DD-r²SCAN gives Al on Hf's site next to Al on Hf's site in monoclinic HfO2 in P21/c (in its lowest form at each charge) (remark: not checked against measurements) a relaxation volume (charge -2, Fermi level at the valence band top) of -3.4 Å³, a relaxation volume (charge -2, Fermi level at the conduction band bottom) of -5.9 Å³, a slope of the formation energy with tensile biaxial strain in the (001) plane (charge -2, Fermi level at the valence band top) of 260 meV/% and a slope of the formation energy with tensile strain under uniaxial stress along [100] (charge -2, Fermi level at the valence band top) of -43 meV/%. HSE06 hybrid DFT predicts that Se on Ge's site in diamond-cubic Ge in Fd-3m (in its lowest form at each charge) has a relaxation volume (charge +2, Fermi level at the valence band top) of 9.6 Å³, a relaxation volume (charge +2, Fermi level at the conduction band bottom) of 25.8 Å³, a slope of the formation energy with tensile biaxial strain in the (001) plane (charge +2, Fermi level at the valence band top) of -57 meV/% and a slope of the formation energy with tensile strain under uniaxial stress along [110] (charge +2, Fermi level at the valence band top) of -28 meV/%. r2SCAN meta-GGA predicts that a H–vacancy defect pair (Hᵢ–V_Al) in tetragonal CuAl₂ in I4/mcm has a relaxation volume (192-site supercell) of 0.7 Å³, a distance from the defect atom to the nearest Al atom of 1.71 Å and a distance from the H defect atom to the center of the vacant site of 2.06 Å. DD-r²SCAN predicts that Mg on In's site next to N on O's site in bixbyite In2O3 in Ia-3 (in its lowest form at each charge) (remark: not checked against measurements) has a relaxation volume (charge +1, Fermi level at the valence band top) of -0.4 Å³ and a relaxation volume (charge +1, Fermi level at the conduction band bottom) of 5.3 Å³. HSE06 hybrid DFT predicts that S on C's site next to S on C's site in C in Fd-3m (in its lowest form at each charge) has a relaxation volume (charge +1, Fermi level at the valence band top) of 15.2 Å³, a relaxation volume (charge +1, Fermi level at the conduction band bottom) of 16.0 Å³, a slope of the formation energy with tensile biaxial strain in the (001) plane (charge +1, Fermi level at the valence band top, minimum over orientations) of -956 meV/%, a slope of the formation energy with tensile biaxial strain in the (001) plane (charge +1, Fermi level at the valence band top, maximum over orientations) of -698 meV/%, a slope of the formation energy with tensile strain under uniaxial stress along [110] (charge +1, Fermi level at the valence band top, minimum over orientations) of -673 meV/% and a slope of the formation energy with tensile strain under uniaxial stress along [110] (charge +1, Fermi level at the valence band top, maximum over orientations) of -274 meV/%. HSE06 hybrid DFT predicts that a F–vacancy defect pair (F_O–V_O) in zircon-type ZrSiO₄ (most stable geometry for each charge state) (remark: not checked against measurements) has a relaxation volume (charge +1, Fermi level at the valence band top) of -2.6 Å³, a relaxation volume (charge +1, Fermi level at the conduction band bottom) of 1.8 Å³, a slope of the formation energy with tensile biaxial strain in the (001) plane (charge +1, Fermi level at the valence band top) of 36 meV/%, a slope of the formation energy with tensile strain under uniaxial stress along [100] (charge +1, Fermi level at the valence band top, minimum over orientations) of -16 meV/% and a slope of the formation energy with tensile strain under uniaxial stress along [100] (charge +1, Fermi level at the valence band top, maximum over orientations) of 51 meV/%. r2SCAN meta-GGA predicts that interstitial S diffusion in tetragonal Ta in P4₂/mnm (highest saddle for diffusion along [001], S coordinated by 6 Ta, host Ta off lattice sites) (remark: rough, from a coarse k-mesh) has a relaxation volume of 16.8 Å³. r2SCAN meta-GGA gives a Ga–N defect pair (Ga_Al–N_O) in sapphire (Al₂O₃) (most stable geometry for each charge state) (remark: not checked against measurements) a relaxation volume (charge -1, Fermi level at the valence band top) of 6.0 Å³, a relaxation volume (charge -1, Fermi level at the conduction band bottom) of -2.0 Å³, a slope of the formation energy with tensile biaxial strain in the (001) plane (charge -1, Fermi level at the valence band top) of -248 meV/%, a slope of the formation energy with tensile strain under uniaxial stress along [100] (charge -1, Fermi level at the valence band top, minimum over orientations) of -96 meV/% and a slope of the formation energy with tensile strain under uniaxial stress along [100] (charge -1, Fermi level at the valence band top, maximum over orientations) of -78 meV/%. r2SCAN meta-GGA gives interstitial S in Pt in Fm-3m (another low site, S next to 6 Pt, 1.97 Å from the nearest ideal Pt site) (remark: run without spin, though r2SCAN would give the crystal moments; rough, from a coarse k-mesh) a relaxation volume of 21.1 Å³. DD-r²SCAN gives a substitutional S impurity at the C site paired with a substitutional vanadium impurity at the Si site in 4H-SiC (most stable geometry for each charge state) (remark: not checked against measurements) a relaxation volume (charge +2, Fermi level at the valence band top) of 11.5 Å³, a relaxation volume (charge +2, Fermi level at the conduction band bottom) of 12.4 Å³, a slope of the formation energy with tensile biaxial strain in the (001) plane (charge +2, Fermi level at the valence band top) of -495 meV/%, a slope of the formation energy with tensile strain under uniaxial stress along [100] (charge +2, Fermi level at the valence band top, minimum over orientations) of -199 meV/% and a slope of the formation energy with tensile strain under uniaxial stress along [100] (charge +2, Fermi level at the valence band top, maximum over orientations) of -195 meV/%. DD-r²SCAN predicts that Al on Zr's site next to Ti on Hf's site in HfZrO4 in Pc (an ordered alloy, in its lowest form at each charge) (remark: the pair may not be bound; not checked against measurements) has a relaxation volume (charge -3, Fermi level at the valence band top) of 2.9 Å³ and a relaxation volume (charge -3, Fermi level at the conduction band bottom) of -3.6 Å³. DFT (PBEsol) gives a Cu interstitial in cubic CaF₂ in Fm3̄m (lowest-energy state along the hop path) (remark: a rival form or path lies close; not checked against measurements) a relaxation volume (charge +2, Fermi level at the valence band top) of 20.1 Å³ and a relaxation volume (charge +2, Fermi level at the conduction band bottom) of 41.8 Å³. HSE06 hybrid DFT gives a substitutional Re impurity at the Sn site in rutile SnO₂ in P4₂/mnm (most stable geometry for each charge state) (remark: not checked against measurements) a relaxation volume (charge 0) of -2.0 Å³. r2SCAN meta-GGA gives an O interstitial in hexagonal NbN in P6̄m2 (most favorable position, O surrounded by 3 Nb and 6 N atoms) (remark: rough, from a coarse k-mesh) a relaxation volume of 10.1 Å³. HSE06 hybrid DFT predicts that interstitial Mo in zinc-blende GaAs in F-43m (in its lowest form at each charge) has a relaxation volume (charge +1, Fermi level at the valence band top) of 8.5 Å³, a relaxation volume (charge +1, Fermi level at the conduction band bottom) of 27.3 Å³, a slope of the formation energy with tensile biaxial strain in the (001) plane (charge +1, Fermi level at the valence band top) of -44 meV/%, a slope of the formation energy with tensile strain under uniaxial stress along [110] (charge +1, Fermi level at the valence band top, minimum over orientations) of -28 meV/% and a slope of the formation energy with tensile strain under uniaxial stress along [110] (charge +1, Fermi level at the valence band top, maximum over orientations) of -15 meV/%. r2SCAN meta-GGA predicts that F trapped at a vacancy in hexagonal Os in P6₃/mmc (F adjacent to 3 Os) (remark: rough, from a coarse k-mesh) has a relaxation volume of 0.3 Å³.